Calculated properties

compound & case & theory & remark & result \\
\hline
a-Si$_{2}$N$_{2}$O & reaction Si-N + CH3OH → Si-OCH3 + H-N of one molecule with one Si-N bond, one reaction site picked for a low-lying product, bond length 1.74 Å, first shell of the attacked Si: 1 O and 3 N, of the leaving N: 3 Si at 115° and 121° to the bond & r²SCAN+rVV10 & this method missed its lab check on reaction energies; a learned potential made the glass; the attacked bond doesn't fully break & reaction energy relative to the gas-phase molecule and the pristine glass (negative = exothermic) -0.87 eV \\
amorphous SiOₓ with x = 1.5 (modelled as Si44O66) & reaction Si-O + NH3 → Si-NH2 + H-O of one molecule with one Si-O bond, at one 1.61 Å bond picked as typical, with the attacked Si bonded to 4 O, and the leaving O to 2 Si at an angle of 165° to the bond & r²SCAN+rVV10 & this method missed its lab check on reaction energies; the glass is a bond-switching model; other bonds change too & reaction energy relative to the gas-phase molecule and the pristine glass (negative = exothermic) 1.27 eV \\
the reaction CH3CH2OH* → CH3CHOH* + H* on Rh(111) precovered with 1.9 (Cp) per nm² & 1.57 nm² cell & rev-vdW-DF2 & not checked against measurements & surface reaction energy ΔE, each adsorbate in its own cell -0.12 eV \\
the reaction Al(CH3)2I* → Al(CH3)2* + I* on Al-terminated D023-ZrAl3(110) & - & optB88-vdW//rev-vdW-DF2 & this method puts whole depositions too far uphill & surface reaction energy ΔE, each adsorbate in its own cell -0.21 eV \\
pristine Ta(110) surface & reaction Me* → CH2* + H* (ligand's decomposition on a metal; following CH4 → Me* + H), 1.23 nm² surface cell & RPBE//r²SCAN+rVV10 & not checked against measurements & energy of reaction -0.54 eV; E$_{rxn}$ to the product, at the best site located -0.79 eV \\
silicon-rich amorphous SiN:H containing 13 at.% hydrogen (modeled as Si$_{52}$N$_{56}$H$_{16}$) & reaction Si-H + HCl → Si-Cl + H2 of one molecule with one Si-H bond, one 1.48 Å bond chosen as representative, whose attacked Si has 1 H, 2 N and 1 Si neighbours and whose leaving H has 1 Si & rev-vdW-DF2 on r²SCAN+rVV10 geometries & the same calculation in r2SCAN+rVV10 missed its lab check on reaction energies; the glass is a bond-switching model & overall reaction energy from the separated molecule and glass to the reacted glass and gaseous by-product (negative if exothermic) -0.33 eV \\
C–C bond cleavage (C2* → 2 C*) on the Si-terminated (110) surface of Mo$_{5}$Si$_{3}$ & - & RPBE//rev-vdW-DF2 & not checked against measurements & surface reaction energy ΔE, each adsorbate in its own cell 0.08 eV \\
a-LaAlO$_{3}$ & reaction Al-O + H2S → Al-SH + H-O of one molecule with one Al-O bond, avg. over 3 typical bond sites & rev-vdW-DF2 on r²SCAN+rVV10 geometries & the same calculation in r2SCAN+rVV10 missed its lab check on reaction energies; a learned potential made the glass; the search is unsure in glasses with a metal; many such bonds gave no path; at some sites the attacked bond doesn't fully break; at some sites it includes a lasting rearrangement of the glass & reaction energy relative to the gas-phase molecule and the pristine glass (negative = exothermic) 2.02 eV \\
the reaction Pt(CH2CHCH2)* → Pt* + CH2CHCH2* on Pt(111) & - & RPBE//rev-vdW-DF2 & this method puts whole depositions too far uphill & surface reaction energy ΔE, each adsorbate in its own cell 0.58 eV \\
clean InN(10-10) & reaction SiH2Cl2(g) → SiH2Cl* + Cl* (dissociative adsorption; SiH2Cl goes to the N atom and Cl to the In atom) at two bonded surface atoms (bare In and bare N), 1.61 nm² cell & RPBE//r²SCAN+rVV10 & not checked against measurements & reaction energy relative to the separated reactants -2.01 eV \\
otherwise hydrogen-terminated Ge(110) surface & reaction I* + H* → HI(g) (recombinative desorption) at two top atoms that face each other across a trough (Ge-I and Ge-H), 1.36 nm² surface cell & rev-vdW-DF2//r²SCAN+rVV10 & not checked against measurements & ΔE to the non-interacting products (reaction energy) 2.41 eV \\
conversion of Ta(CH$_{3}$O)$_{4}$N* + H* to Ta(CH$_{3}$O)$_{3}$N* + CH$_{3}$OH* on the N termination of ε-TaN(10$\bar{1}$1) & - & optB88-vdW//rev-vdW-DF2 & this method puts whole depositions too far uphill & surface reaction energy ΔE, each adsorbate in its own cell 0.67 eV \\
amorphous SiO2 with one OH group to six Si (modelled as Si36O75H6) & reaction Si-O + HBr → Si-Br + H-O of one molecule with one Si-O bond, lowest found in a search over such bonds & PBE0-D3(BJ) on r²SCAN+rVV10 geometries & the same calculation in r2SCAN+rVV10 missed its lab check on reaction energies; the glass is a bond-switching model & reaction energy relative to the gas-phase molecule and the pristine glass (negative = exothermic) -0.15 eV \\
SiCl$_{2}$* → SiCl* + Cl* on Si-terminated Mo$_{3}$Si(110) with 4.4 Cl nm⁻² preadsorbed & surface cell area 1.35 nm² & RPBE//rev-vdW-DF2 & not checked against measurements & surface reaction energy ΔE, each adsorbate in its own cell -0.07 eV \\
Co–ligand bond scission Co(Me-amd)* → Co* + Me-amd* on Co/Si-terminated CoSi$_{2}$(110) & Me-amd: N,N'-dimethylacetamidinate & RPBE//rev-vdW-DF2 & this method puts whole depositions too far uphill & surface reaction energy ΔE, each adsorbate in its own cell -0.55 eV \\
nitrogen loss from adsorbed N$_{2}$O (N$_{2}$O* → NO* + N*) on the Ir(111) slab carrying 1.9 preadsorbed C5H4Me groups per nm² & surface cell area 1.61 nm² & rev-vdW-DF2 & not checked against measurements & surface reaction energy ΔE, each adsorbate in its own cell -1.07 eV \\
reaction Ni(CH2CHCH2)(Cp)* → Ni(cyclo[CCHCHCHCH])(CH2CHCH2)* + H* on Ni/Si-terminated NiSi(010) (axes b < a < c) & - & r²SCAN+rVV10//rev-vdW-DF2 & this method puts whole depositions too far uphill; an adsorbate's ring lies on the surface, and has nearly left its metal & surface reaction energy ΔE, each adsorbate in its own cell -0.83 eV \\
CH$_{3}$CH$_{2}$OH(a) → CH$_{3}$CHOH(a) + H(a) on the Ru(0001) surface with a preadsorbed chlorine density of 5.9 atoms/nm² & surface cell area 1.02 nm² & r²SCAN+rVV10//rev-vdW-DF2 & not checked against measurements & surface reaction energy ΔE, each adsorbate in its own cell 0.28 eV \\
the reaction Al(CH3)* → Al* + CH3* on Al-terminated Al3Ti(110) precovered with 5.7 Al(CH3) per nm² & 1.4 nm² cell & r²SCAN+rVV10//rev-vdW-DF2 & this method puts whole depositions too far uphill; the layer rearranges into a lower form than its reference; the layer has a lower arrangement that the search missed; the search may have missed a lower arrangement of the layer & surface reaction energy ΔE, each adsorbate in its own cell -0.01 eV \\
the reaction AlH(CH3)Cl* → Al(CH3)Cl* + H* on Al/Cu-terminated θ-CuAl2(101) & - & r²SCAN+rVV10//rev-vdW-DF2 & this method puts whole depositions too far uphill & surface reaction energy ΔE, each adsorbate in its own cell -0.27 eV \\
reaction AlH(CH$_{3}$)$_{2}$* → Al(CH$_{3}$)$_{2}$* + H* on Al-terminated RuAl(100) precovered with 2.5 acac per nm² & 1.61 nm² cell, acac: acetylacetonate & rev-vdW-DF2 & this method puts whole depositions too far uphill & surface reaction energy ΔE, each adsorbate in its own cell 0.02 eV \\
the reaction CH3C(O)CHC(CH2)O* → CH3C(O)CHCCH2* + O* on Si-terminated IrSi(011) (axes b < a < c) precovered with 15.3 Si per nm² & 1.57 nm² cell & rev-vdW-DF2 & not checked against measurements; the surface itself rearranges; an adsorbed state may be short-lived; the layer is metastable & surface reaction energy ΔE, each adsorbate in its own cell -0.96 eV \\
chlorine loss from adsorbed SiCl$_{2}$OCH(CH$_{3}$)$_{2}$ (SiCl$_{2}$OCH(CH$_{3}$)$_{2}$* → SiClOCH(CH$_{3}$)$_{2}$* + Cl*) on the Si/Ti-terminated C54-TiSi$_{2}$(131) slab with bulk axes a < b < c & - & RPBE//rev-vdW-DF2 & not checked against measurements & surface reaction energy ΔE, each adsorbate in its own cell -0.96 eV \\
amorphous HfSiO4 & reaction Si-O + HBr → Si-Br + H-O of one molecule with one Si-O bond, at one 1.6 Å bond picked for a low transition state and for a low product, with the attacked Si bonded to 4 O, and the leaving O to 2 Si at an angle of 130° to the bond & rev-vdW-DF2 on r²SCAN+rVV10 geometries & the same calculation in r2SCAN+rVV10 missed its lab check on reaction energies; a learned potential made the glass; the search is unsure in glasses with a metal; the attacked bond doesn't fully break & reaction energy relative to the gas-phase molecule and the pristine glass (negative = exothermic) -0.31 eV \\
otherwise bare InP(110) & reaction AsH2* + H* → AsH* + H2(g) (elimination from an adsorbed fragment; the group's H leaves with the other site's H, and its As atom bonds to that site) at two bonded surface atoms (In-AsH2 and P-H), 1.47 nm² surface cell & RPBE//r²SCAN+rVV10 & not checked against measurements; the surface rearranged as it relaxed & ΔE to the non-interacting products (reaction energy) 0.78 eV; reaction energy ΔE before by-product desorption, products adsorbed 0.80 eV; desorption energy of the volatile product -0.02 eV \\
H loss from SiH$_{2}$I$_{2}$* to form SiHI$_{2}$* and H* on the Si-terminated (112) facet of tetragonal-phase WSi$_{2}$ already carrying 14.5 Si adatoms per nm² & surface cell area 1.24 nm² & optB88-vdW//rev-vdW-DF2 & not checked against measurements; the surface itself rearranges; the layer rearranges into a lower form than its reference; an adsorbed state may be short-lived; the search may have missed a lower arrangement of the layer & surface reaction energy ΔE, each adsorbate in its own cell -1.39 eV \\
the reaction Hf(NH3)I* → Hf(NH2)I* + H* on Hf/N-terminated HfN(100) & - & optB88-vdW//rev-vdW-DF2 & this method puts whole depositions too far uphill & surface reaction energy ΔE, each adsorbate in its own cell -1.88 eV \\
CH$_{3}$* → CH$_{2}$* + H* on Al/Cu-terminated η2-CuAl(001) (axes b < c < a) & - & RPBE//rev-vdW-DF2 & not checked against measurements & surface reaction energy ΔE, each adsorbate in its own cell 0.61 eV \\
reaction Co(EtCp)2* → Co(cyclo[C(CHCH3)CHCHCHCH])(EtCp)* + H* on Co(0001) & - & RPBE//rev-vdW-DF2 & this method puts whole depositions too far uphill; an adsorbate's ring lies on the surface, and has nearly left its metal & surface reaction energy ΔE, each adsorbate in its own cell 0.75 eV \\
dissociation step Mo(PF$_{3}$)$_{3}$(ad) → Mo(PF$_{3}$)$_{2}$(ad) + PF$_{3}$(ad) on β-Mo$_{2}$N(001) with mixed Mo/N termination & - & RPBE//rev-vdW-DF2 & this method puts whole depositions too far uphill & surface reaction energy ΔE, each adsorbate in its own cell 0.61 eV \\
a-Na$_{2}$Si$_{2}$O$_{5}$ & reaction Si-O + HF → Si-F + H-O of one molecule with one Si-O bond, scission of a representative 1.64 Å bond, with 4 O around the attacked silicon and 2 Si subtending 130° at the leaving oxygen & r²SCAN on r²SCAN+rVV10 geometries & the same calculation in r2SCAN+rVV10 missed its lab check on reaction energies; a learned potential made the glass; other bonds change too; the search is unsure in glasses with a metal & reaction energy relative to the gas-phase molecule and the pristine glass (negative = exothermic) 0.29 eV \\
the reaction AlH(CH3)2* → Al(CH3)2* + H* on Al/Ir-terminated IrAl(110) precovered with 9.8 F per nm² & 1.02 nm² cell & optB88-vdW//rev-vdW-DF2 & this method puts whole depositions too far uphill; the surface itself rearranges; the layer rearranges into a higher form than its reference, and a lower one may exist; an adsorbed state may be short-lived; it may split as it lands; the layer has a lower arrangement that the search missed; the search may have missed a lower arrangement of the layer; may include a further rebuilding of the surface & surface reaction energy ΔE, each adsorbate in its own cell -0.13 eV \\